[BEEF-vdW] Pt5S3Se5Te2 (space group P3m1), at 2 GPa: volume = 21.4 A^3/atom